compound  symmetry  theory  result
BiNa2S4Sc  P2/m, No. 10  DFT (r2SCAN)  average Bader volume of Na 9.4 Å^3; average Bader volume of Bi 20.9 Å^3; average Bader volume of Sc 10.5 Å^3; average Bader volume of S 31.6 Å^3
ScNi2Ge2Si  I4/mmm  DFT (r2SCAN)  average Bader volume of Sc 11.2 Å^3; average Bader volume of Ni 14.5 Å^3; average Bader volume of Ge 17.3 Å^3; average Bader volume of Si 15.2 Å^3
C12H18S6  R-3, No. 148  r2SCAN+rVV10  average Bader volume of C 9.1 Å^3; average Bader volume of H 5.5 Å^3; average Bader volume of S 26.5 Å^3
AlPd4Sn  Pnma, No. 62  DFT (r2SCAN)  average Bader volume of Pd 18.2 Å^3; average Bader volume of Al 5.9 Å^3; average Bader volume of Sn 16.3 Å^3
Ge2RhTi2  C2/m, No. 12  DFT (r2SCAN)  average Bader volume of Ti 11.3 Å^3; average Bader volume of Rh 18.6 Å^3; average Bader volume of Ge 18.8 Å^3
Pt5Ge  P-1  DFT (r2SCAN)  average Bader volume of Pt 16.2 Å^3; average Bader volume of Ge 11.2 Å^3
CrIr2Ta  I4/mmm, No. 139  DFT (r2SCAN)  average Bader volume of Ta 12.2 Å^3; average Bader volume of Cr 9.9 Å^3; average Bader volume of Ir 18.8 Å^3
Ba2TiSe2S2  I4/mmm  r2SCAN+rVV10  average Bader volume of Ba 26.3 Å^3; average Bader volume of Ti 9.1 Å^3; average Bader volume of Se 37.5 Å^3; average Bader volume of S 24.6 Å^3
C9H6IN  P2_1/c, No. 14  r2SCAN+rVV10  average Bader volume of C 10.6 Å^3; average Bader volume of H 6.6 Å^3; average Bader volume of N 15.6 Å^3; average Bader volume of I 42.2 Å^3
C8H8BrNO4S  P-1, No. 2  r2SCAN+rVV10  average Bader volume of C 9.5 Å^3; average Bader volume of H 4.9 Å^3; average Bader volume of O 16.8 Å^3; average Bader volume of N 12.1 Å^3; average Bader volume of S 5.4 Å^3; average Bader volume of Br 36.6 Å^3
NbP2S6  P1, No. 1  r2SCAN+rVV10  average Bader volume of Nb 13.4 Å^3; average Bader volume of P 11.1 Å^3; average Bader volume of S 27.4 Å^3
MnPtRhSc  F-43m, No. 216  DFT (r2SCAN)  average Bader volume of Sc 9.4 Å^3; average Bader volume of Mn 11.4 Å^3; average Bader volume of Rh 19.5 Å^3; average Bader volume of Pt 22.8 Å^3